Computed values

## zinc-blende cadmium telluride, Pd dopant on a Cd site, M_tot = 3 μ_B at q = +1, M_tot = 2 μ_B at q = 0
DD-r²SCAN results
remark: such values missed their lab check
reorganization energy in charge state +1, from the optimized geometry of charge state 0: 0.21 eV
S (q = +1, from the q = 0 geometry): 28
effective vibrational energy ħΩ of the charge +1 state along the +1/0 configuration coordinate: 6 meV
reorganization energy in charge state 0, from the optimized geometry of charge state +1: 0.22 eV
S (q = 0, from the q = +1 geometry): 28
effective vibrational energy ħΩ of the charge 0 state along the +1/0 configuration coordinate: 7 meV

## m-zirconium oxide, N interstitial defect, spin-polarized, total moment 1 μB at charge state +4 and 0 μB at charge state +3, not the lowest-energy structure but a metastable one at charge state +3
DD-r²SCAN results
remark: one charge is never the lowest (negative U); such values missed their lab check
reorganization energy in charge state +4, from the optimized geometry of charge state +3: 1.65 eV
S (q = +4, from the q = +3 geometry): 31
effective vibrational energy ħΩ of the charge +4 state along the +4/+3 configuration coordinate: 49 meV
reorganization energy in charge state +3, from the optimized geometry of charge state +4: 1.92 eV
S (q = +3, from the q = +4 geometry): 33
effective vibrational energy ħΩ of the charge +3 state along the +4/+3 configuration coordinate: 56 meV

## antiferrodistortive strontium titanium oxide, Co dopant on a Ti site, M_tot = 4 μ_B at q = -1, M_tot = 3 μ_B at q = -2
HISS results
remark: depends on the cell's size; may include a distortion of the host itself; such values missed their lab check
reorganization energy in charge state -1, from the optimized geometry of charge state -2: 1.03 eV
S (q = -1, from the q = -2 geometry): 23
effective vibrational energy ħΩ of the charge -1 state along the -1/-2 configuration coordinate: 37 meV
reorganization energy in charge state -2, from the optimized geometry of charge state -1: 1.10 eV
S (q = -2, from the q = -1 geometry): 23
effective vibrational energy ħΩ of the charge -2 state along the -1/-2 configuration coordinate: 40 meV

## rock-salt magnesia, vanadium dopant on a Mg site, M_tot = 2 μ_B at q = +1, M_tot = 3 μ_B at q = 0
DD-r²SCAN results
remark: such values missed their lab check
reorganization energy in charge state +1, from the optimized geometry of charge state 0: 1.36 eV
S (q = +1, from the q = 0 geometry): 16
effective vibrational energy ħΩ of the charge +1 state along the +1/0 configuration coordinate: 81 meV
reorganization energy in charge state 0, from the optimized geometry of charge state +1: 1.38 eV
S (q = 0, from the q = +1 geometry): 17
effective vibrational energy ħΩ of the charge 0 state along the +1/0 configuration coordinate: 80 meV

## cubic boron nitride in F-43m, vanadium dopant on a B site, M_tot = 1 μ_B at q = +1, M_tot = 2 μ_B at q = 0
HISS results
remark: such values missed their lab check
reorganization energy in charge state +1, from the optimized geometry of charge state 0: 0.56 eV
S (q = +1, from the q = 0 geometry): 4.7
effective vibrational energy ħΩ of the charge +1 state along the +1/0 configuration coordinate: 109 meV
reorganization energy in charge state 0, from the optimized geometry of charge state +1: 0.59 eV
S (q = 0, from the q = +1 geometry): 4.8
effective vibrational energy ħΩ of the charge 0 state along the +1/0 configuration coordinate: 112 meV

## cubic indium sesquioxide, pair made of a vacancy on the In sublattice and a Sn dopant on an In site, on In bonded to 6 O at 2.18 Å on average and In bonded to 6 O at 2.19 Å on average, magnetization 1 μB per cell at charge -1 and 0 μB per cell at charge -2, not the lowest-energy form at charge -2
HSE06 results
remark: one charge is never the lowest (negative U); such values missed their lab check
reorganization energy in charge state -1, from the optimized geometry of charge state -2: 0.86 eV
S (q = -1, from the q = -2 geometry): 25
effective vibrational energy ħΩ of the charge -1 state along the -1/-2 configuration coordinate: 30 meV
reorganization energy in charge state -2, from the optimized geometry of charge state -1: 1.10 eV
S (q = -2, from the q = -1 geometry): 28
effective vibrational energy ħΩ of the charge -2 state along the -1/-2 configuration coordinate: 35 meV

## 4H-silicon carbide, Y dopant on a Si site, at a cubic (k) Si lattice site, total spin moment 1 μB in the 0 charge state and 0 μB in the -1 charge state
DD-r²SCAN results
remark: such values missed their lab check
reorganization energy in charge state 0, from the optimized geometry of charge state -1: 0.45 eV
S (q = 0, from the q = -1 geometry): 11
effective vibrational energy ħΩ of the charge 0 state along the 0/-1 configuration coordinate: 36 meV
reorganization energy in charge state -1, from the optimized geometry of charge state 0: 0.49 eV
S (q = -1, from the q = 0 geometry): 12
effective vibrational energy ħΩ of the charge -1 state along the 0/-1 configuration coordinate: 37 meV

## anatase titania in I41/amd, Mn dopant on a Ti site, M_tot = 3 μ_B at q = 0, M_tot = 4 μ_B at q = -1
DD-r²SCAN results
remark: such values missed their lab check
reorganization energy in charge state 0, from the optimized geometry of charge state -1: 1.09 eV
S (q = 0, from the q = -1 geometry): 18
effective vibrational energy ħΩ of the charge 0 state along the 0/-1 configuration coordinate: 55 meV
reorganization energy in charge state -1, from the optimized geometry of charge state 0: 1.11 eV
S (q = -1, from the q = 0 geometry): 18
effective vibrational energy ħΩ of the charge -1 state along the 0/-1 configuration coordinate: 54 meV

## zincite (zinc(II) oxide), As dopant on a Zn site, M_tot = 1 μ_B at q = +2, M_tot = 0 μ_B at q = +1
DD-r²SCAN results
remark: one charge is never the lowest (negative U); such values missed their lab check
reorganization energy in charge state +2, from the optimized geometry of charge state +1: 1.42 eV
reorganization energy in charge state +1, from the optimized geometry of charge state +2: 1.49 eV

## monoclinic HfO2 in P21/c, Al on Hf's site next to Al on Hf's site, net spin 1 μB at charge -1 and 0 μB at charge -2, in a metastable form at charge -1
r2SCAN results
remark: one charge is never the lowest (negative U); from an extrapolated curve; such values missed their lab check
reorganization energy in charge state -1, from the optimized geometry of charge state -2: 0.83 eV
S (q = -1, from the q = -2 geometry): 23

## wurtzite gallium(III) nitride, pair made of an As dopant on a N site and an As dopant on a N site, M_tot = 0 μ_B at q = +2, M_tot = 1 μ_B at q = +1
r2SCAN results
remark: such values missed their lab check
reorganization energy in charge state +2, from the optimized geometry of charge state +1: 0.65 eV
S (q = +2, from the q = +1 geometry): 25
effective vibrational energy ħΩ of the charge +2 state along the +2/+1 configuration coordinate: 21 meV
reorganization energy in charge state +1, from the optimized geometry of charge state +2: 0.89 eV
S (q = +1, from the q = +2 geometry): 40
effective vibrational energy ħΩ of the charge +1 state along the +2/+1 configuration coordinate: 20 meV

## α-aluminium oxide, Cu interstitial defect, M_tot = 0 μ_B at q = +1, M_tot = 1 μ_B at q = 0
DD-r²SCAN results
remark: one charge is never the lowest (negative U); from an extrapolated curve; such values missed their lab check
reorganization energy in charge state 0, from the optimized geometry of charge state +1: 2.19 eV
S (q = 0, from the q = +1 geometry): 43

## cubic yttrium(III) oxide, Sb dopant on an Y site, yttrium site having 6 oxygen neighbours, mean distance 2.28 Å, excess of spin-up over spin-down worth 0 μB at charge 0 and 1 μB at charge -1, charge 0 relaxed to a metastable form
HSE06 results
remark: one charge is never the lowest (negative U); from an extrapolated curve; such values missed their lab check
reorganization energy in charge state -1, from the optimized geometry of charge state 0: 2.10 eV

## zinc-blende GaP in F-43m, Sn on P's site, net spin 2 μB at charge +1 and 1 μB at charge 0
DD-r²SCAN results
remark: the spin is unsure; such values missed their lab check
reorganization energy in charge state +1, from the optimized geometry of charge state 0: 0.16 eV
S (q = +1, from the q = 0 geometry): 8.1
effective vibrational energy ħΩ of the charge +1 state along the +1/0 configuration coordinate: 18 meV
reorganization energy in charge state 0, from the optimized geometry of charge state +1: 0.22 eV
S (q = 0, from the q = +1 geometry): 9.2
effective vibrational energy ħΩ of the charge 0 state along the +1/0 configuration coordinate: 22 meV

## monoclinic gallia, pair made of a H interstitial defect and a C dopant on an O site, oxygen site having 3 gallium neighbours, mean distance 1.91 Å, excess of spin-up over spin-down worth 0 μB at charge +1 and 1 μB at charge 0, charge +1 relaxed to a metastable form
DD-r²SCAN results
remark: a lower electronic state was found; one charge is never the lowest (negative U); from an extrapolated curve; such values missed their lab check
reorganization energy in charge state 0, from the optimized geometry of charge state +1: 4.15 eV

## wurtzite aluminum nitride in P63mc, Re dopant on an Al site, M_tot = 2 μ_B at q = +2, M_tot = 1 μ_B at q = +1
DD-r²SCAN results
remark: such values missed their lab check
reorganization energy in charge state +2, from the optimized geometry of charge state +1: 0.78 eV
S (q = +2, from the q = +1 geometry): 21
effective vibrational energy ħΩ of the charge +2 state along the +2/+1 configuration coordinate: 30 meV
reorganization energy in charge state +1, from the optimized geometry of charge state +2: 0.78 eV
S (q = +1, from the q = +2 geometry): 21
effective vibrational energy ħΩ of the charge +1 state along the +2/+1 configuration coordinate: 31 meV

## ordered Hf0.5Zr0.5O2 in Pc, pair made of a vacancy on the O sublattice and an Y dopant on a Zr site, O site, CN = 1 Hf + 2 Zr, ⟨d⟩ = 2.11 Å, M = 1 μB (q = -2) and 0 μB (q = -3)
HSE06 results
remark: one charge is never the lowest (negative U); the pair isn't bound at some charges; such values missed their lab check
reorganization energy in charge state -2, from the optimized geometry of charge state -3: 0.91 eV
S (q = -2, from the q = -3 geometry): 36
effective vibrational energy ħΩ of the charge -2 state along the -2/-3 configuration coordinate: 19 meV
reorganization energy in charge state -3, from the optimized geometry of charge state -2: 0.76 eV
S (q = -3, from the q = -2 geometry): 27
effective vibrational energy ħΩ of the charge -3 state along the -2/-3 configuration coordinate: 20 meV

## ZB gallium(III) arsenide, pair made of a vacancy on the As sublattice and a Si dopant on an As site, M_tot = 0 μ_B at q = 0, M_tot = 1 μ_B at q = -1
HSE06 results
remark: one charge is never the lowest (negative U); such values missed their lab check
reorganization energy in charge state 0, from the optimized geometry of charge state -1: 0.39 eV
S (q = 0, from the q = -1 geometry): 33
effective vibrational energy ħΩ of the charge 0 state along the 0/-1 configuration coordinate: 11 meV
reorganization energy in charge state -1, from the optimized geometry of charge state 0: 0.47 eV
S (q = -1, from the q = 0 geometry): 38
effective vibrational energy ħΩ of the charge -1 state along the 0/-1 configuration coordinate: 12 meV

## silicon-I, pair made of a Cl interstitial defect and substitutional Bi, M_tot = 1 μ_B at q = +1, M_tot = 0 μ_B at q = 0
HISS results
remark: it has rearranged away from the named sites; one charge is never the lowest (negative U); the pair isn't bound at some charges; such values missed their lab check
reorganization energy in charge state +1, from the optimized geometry of charge state 0: 0.16 eV
S (q = +1, from the q = 0 geometry): 16
effective vibrational energy ħΩ of the charge +1 state along the +1/0 configuration coordinate: 10 meV
reorganization energy in charge state 0, from the optimized geometry of charge state +1: 0.16 eV
S (q = 0, from the q = +1 geometry): 15
effective vibrational energy ħΩ of the charge 0 state along the +1/0 configuration coordinate: 10 meV

## low quartz (silicon dioxide), pair made of a C dopant on an O site and an As dopant on a Si site, spin-polarized, total moment 2 μB at charge state +3 and 1 μB at charge state +2, not the lowest-energy structure but a metastable one at charge state +2
DD-r²SCAN results
remark: it has rearranged away from the named sites; one charge is never the lowest (negative U); the same atoms are lower as another defect; the spin is unsure; the pair isn't bound at some charges; an unsure charge correction; such values missed their lab check
reorganization energy in charge state +3, from the optimized geometry of charge state +2: 1.49 eV
S (q = +3, from the q = +2 geometry): 61
effective vibrational energy ħΩ of the charge +3 state along the +3/+2 configuration coordinate: 20 meV
reorganization energy in charge state +2, from the optimized geometry of charge state +3: 1.88 eV
S (q = +2, from the q = +3 geometry): 56
effective vibrational energy ħΩ of the charge +2 state along the +3/+2 configuration coordinate: 29 meV

## monoclinic IGZO in P2/m, pair made of a W dopant on an In site and a Ga antisite on the Zn site, with an ordered cation distribution, In sublattice site surrounded by 6 O at 2.19 Å on average, net spin moment 1 μB when the charge is +3 and 2 μB when it is +2
r2SCAN results
remark: the pair isn't bound at some charges; from an extrapolated curve; such values missed their lab check
reorganization energy in charge state +2, from the optimized geometry of charge state +3: 0.74 eV
S (q = +2, from the q = +3 geometry): 17

## β-silicon nitride in P63/m, pair made of a Si antisite on the N site and an Al dopant on a Si site, nitrogen site having 3 silicon neighbours, mean distance 1.73 Å, excess of spin-up over spin-down worth 0 μB at charge 0 and 1 μB at charge -1, charge -1 relaxed to a metastable form
r2SCAN results
remark: one charge is never the lowest (negative U); the pair isn't bound at some charges; such values missed their lab check
reorganization energy in charge state 0, from the optimized geometry of charge state -1: 1.18 eV
S (q = 0, from the q = -1 geometry): 21
effective vibrational energy ħΩ of the charge 0 state along the 0/-1 configuration coordinate: 49 meV
reorganization energy in charge state -1, from the optimized geometry of charge state 0: 1.33 eV
S (q = -1, from the q = 0 geometry): 41
effective vibrational energy ħΩ of the charge -1 state along the 0/-1 configuration coordinate: 29 meV

## zinc-blende Si0.5Ge0.5 in F-43m, pair made of a vacancy on the Ge sublattice and a P dopant on a Ge site, ordered alloy, total magnetic moment 0 μB for q = +1 and 1 μB for q = 0, metastable configuration for q = 0
DD-r²SCAN results
remark: the same atoms are lower as another defect; such values missed their lab check
reorganization energy in charge state +1, from the optimized geometry of charge state 0: 0.14 eV
S (q = +1, from the q = 0 geometry): 14
effective vibrational energy ħΩ of the charge +1 state along the +1/0 configuration coordinate: 10 meV
reorganization energy in charge state 0, from the optimized geometry of charge state +1: 0.15 eV
S (q = 0, from the q = +1 geometry): 16
effective vibrational energy ħΩ of the charge 0 state along the +1/0 configuration coordinate: 10 meV

## cubic boron arsenide in F-43m, Ti dopant on a B site, spin-polarized, total moment 0 μB at charge state +1 and 1 μB at charge state 0, not the lowest-energy structure but a metastable one at charge state 0
DD-r²SCAN results
remark: it has rearranged away from the named sites; such values missed their lab check
reorganization energy in charge state +1, from the optimized geometry of charge state 0: 0.20 eV
S (q = +1, from the q = 0 geometry): 11
effective vibrational energy ħΩ of the charge +1 state along the +1/0 configuration coordinate: 19 meV
reorganization energy in charge state 0, from the optimized geometry of charge state +1: 0.13 eV
S (q = 0, from the q = +1 geometry): 8.4
effective vibrational energy ħΩ of the charge 0 state along the +1/0 configuration coordinate: 15 meV

## zinc-blende BP in F-43m, Nb on B's site
r²SCAN with HSE06 band edges results
remark: a charge may not be stable; unreliable, as a larger cell changes the relaxation energy greatly
structural relaxation energy after a defect of charge +1 captures an electron: 0.44 eV
average phonon energy ⟨ħω⟩ for electron trapping at a defect of charge +1: 25 meV

## rutile stannic oxide, Cu dopant on a Sn site, M_tot = 3 μ_B at q = 0, M_tot = 2 μ_B at q = -1
DD-r²SCAN results
remark: the spin is unsure; such values missed their lab check
reorganization energy in charge state 0, from the optimized geometry of charge state -1: 1.10 eV
S (q = 0, from the q = -1 geometry): 31
effective vibrational energy ħΩ of the charge 0 state along the 0/-1 configuration coordinate: 30 meV
reorganization energy in charge state -1, from the optimized geometry of charge state 0: 1.21 eV
S (q = -1, from the q = 0 geometry): 31
effective vibrational energy ħΩ of the charge -1 state along the 0/-1 configuration coordinate: 34 meV

## B3 aluminum arsenide, vacancy on the Al sublattice, spin-polarized, total moment 2 μB at charge state +1 and 3 μB at charge state 0, not the lowest-energy structure but a metastable one at charge state +1
DD-r²SCAN results
remark: the same atoms are lower as another defect; may be a broken-symmetry spin state; the spin is unsure; such values missed their lab check
reorganization energy in charge state +1, from the optimized geometry of charge state 0: 0.20 eV
S (q = +1, from the q = 0 geometry): 16
effective vibrational energy ħΩ of the charge +1 state along the +1/0 configuration coordinate: 11 meV
reorganization energy in charge state 0, from the optimized geometry of charge state +1: 0.22 eV
S (q = 0, from the q = +1 geometry): 17
effective vibrational energy ħΩ of the charge 0 state along the +1/0 configuration coordinate: 11 meV

## wurtzite BeO in P63mc, interstitial H, net spin 0 μB at charge +1 and 1 μB at charge 0, in a metastable form at charge 0
r2SCAN results
remark: one charge is never the lowest (negative U); from an extrapolated curve; such values missed their lab check
reorganization energy in charge state 0, from the optimized geometry of charge state +1: 3.02 eV
S (q = 0, from the q = +1 geometry): 35

## diamond-cubic germanium, pair made of substitutional C and substitutional Bi, M_tot = 0 μ_B at q = +1, M_tot = 1 μ_B at q = 0
DD-r²SCAN results
remark: such values missed their lab check
reorganization energy in charge state +1, from the optimized geometry of charge state 0: 0.32 eV
S (q = +1, from the q = 0 geometry): 17
effective vibrational energy ħΩ of the charge +1 state along the +1/0 configuration coordinate: 19 meV
effective vibrational energy ħΩ of the charge 0 state along the +1/0 configuration coordinate: 12 meV

## rhombohedral lanthanum aluminum oxide, Ni dopant on an Al site, M_tot = 1 μ_B at q = 0, M_tot = 2 μ_B at q = -1
r2SCAN results
remark: such values missed their lab check
reorganization energy in charge state 0, from the optimized geometry of charge state -1: 0.97 eV
S (q = 0, from the q = -1 geometry): 21
effective vibrational energy ħΩ of the charge 0 state along the 0/-1 configuration coordinate: 39 meV
reorganization energy in charge state -1, from the optimized geometry of charge state 0: 1.13 eV
S (q = -1, from the q = 0 geometry): 24
effective vibrational energy ħΩ of the charge -1 state along the 0/-1 configuration coordinate: 41 meV

## ZB indium(III) phosphide, Re dopant on an In site, M_tot = 2 μ_B at q = +2, M_tot = 1 μ_B at q = +1
r2SCAN results
remark: such values missed their lab check
reorganization energy in charge state +2, from the optimized geometry of charge state +1: 0.09 eV
S (q = +2, from the q = +1 geometry): 4.3
effective vibrational energy ħΩ of the charge +2 state along the +2/+1 configuration coordinate: 17 meV
reorganization energy in charge state +1, from the optimized geometry of charge state +2: 0.09 eV
S (q = +1, from the q = +2 geometry): 4.4
effective vibrational energy ħΩ of the charge +1 state along the +2/+1 configuration coordinate: 18 meV